| crystal | symmetry | case | experiment | theory | remark | result |
|---|---|---|---|---|---|---|
| SnSi2As4 | P-42m | Bi substituting for Sn, 1 in 4 | - | DFT-PBEsol | - | density of states within about 0.4 eV of the Fermi level 0.108 states/eV per atom |
| Sr4GeSeI2 | P2/m | neutral vacancy on the iodine sublattice (site 2 of 2), 32-atom simulation cell | - | DFT-PBEsol | - | net spin moment of the cell 0.995 μB; largest spin moment on one atom 0.033 μB |
| MgPd2Cu | Fm-3m | (110) slab, film 10.7 angstroms in thickness | - | DFT (LDA) | doubtful: it includes the strain energy of another functional's geometry | surface energy 1.62 J/m2 |
| cubic perovskite SrFeO3 | Pm-3m | Al substituting for Fe, 1 in 8 | - | DFT (LDA) | doubtful | spin polarisation near the Fermi level -35.02 % |
| Mg6InAl | P4/mmm | Cd substituting for Mg (next to 4 In and 8 Mg), 1 in 24 | - | DFT-r2SCAN | - | substitution energy 0.02 eV |
| AgTlS2 | C2/m | - | AgTlS2 (phase not stated): band gap 1.1 eV | DFT-PBEsol | - | calculated band gap 0.00 eV |
| Cs2AgCuCl6 | I4/mmm | - | - | PBEsol+DMFT | - | calculated band gap 0.00 eV |
| ScHf2ZrN4 | P2/m | - | - | r²SCAN-L | - | density of states within about 0.4 eV of the Fermi level 0.292 states/eV per atom |